Calculated properties

When orthorhombic Ti2O3F (space group Pnnm) is calculated with r2SCAN+U, the electron density of states mass is 2.6 m_e, the effective density of conduction states at 300 K is 1.1e+20 per cm³, the distance to the next conduction band of its spin is 0.00 eV, the hole mass is 1.7 m_e, the hole density of states mass is 6.1 m_e and the effective density of valence states at 300 K is 3.8e+20 per cm³.
We ran r2SCAN+U on trigonal BiCoRhO6 (space group P312) and found that its interband ε2 (3 eV) is 4.2 and its interband ε2 (5 eV) is 7.7.
When tetragonal ZrTiSi (space group P4/nmm) is calculated with r2SCAN meta-GGA, the formation energy is -0.83 eV per atom.
When rhombohedral Y8CAs3Te3 (space group R-3m) is calculated with r2SCAN+rVV10, the states at the Fermi level per eV per atom of its element (Y 4d) is 1.01, the states at the Fermi level per eV per atom of its element (C 2p) is 0.045, the states at the Fermi level per eV per atom of its element (As 4s) is 0.003, the states at the Fermi level per eV per atom of its element (As 4p) is 0.081, the states at the Fermi level per eV per atom of its element (Te 5s) is 0.005 and the states at the Fermi level per eV per atom of its element (Te 5p) is 0.094.
When rhombohedral Li2AgBiCl6 (space group R3) is calculated with r2SCAN shifted to the HSE06 gap with spin–orbit coupling, the refractive index at long wavelengths is 1.99, the electronic permittivity is 3.94, the refractive index at 589 nm is 2.07, the birefringence at long wavelengths is 0.027, the birefringence at 589 nm is 0.030 and the Abbe number is 15.
When hexagonal Ca5Pt3 (space group P63/mcm) is calculated with r2SCAN meta-GGA, the mean Bader charge (Ca) is 1.30 e and the mean Bader charge (Pt) is -2.16 e.
When orthorhombic Zr2Cr3Ir (space group Cmcm) is calculated with r2SCAN meta-GGA, the sizes of spin moments (with spin-orbit coupling, Zr) is 0.20 μB, the sizes of spin moments (with spin-orbit coupling, Cr) is 2.41 μB and the net spin moment (with spin-orbit coupling) is 1.91 μB per formula unit.
We ran r2SCAN+rVV10 on NdPmBr3 (space group C2/m) and found that its nearest neighbours (Nd–Br) is 2.92 Å and its nearest neighbours (Pm–Br) is 2.96 Å.
We ran r2SCAN meta-GGA on rhombohedral LiCd2IO6 (space group R-3) and found that its mean electron effective mass is 0.34 electron masses.
When KSiF5 (space group Imm2) is calculated with r2SCAN meta-GGA, the formation energy is -3.37 eV per atom.
We ran r2SCAN with spin–orbit coupling on monoclinic Cs3Al2P3 (space group P21/m) and found that its valence spin splitting is 0.00 meV, its valence spin splitting coefficient α is 0.00 eV Å, its conduction spin splitting is 0.00 meV and its conduction spin splitting coefficient α is 0.00 eV Å.
We ran r2SCAN meta-GGA on Sc2AgSn3 (space group C2/c) and found that its reflectance (450 nm) is 57 %, its reflectance (550 nm) is 60 %, its reflectance (633 nm) is 60 % and its reflectance (650 nm) is 60 %.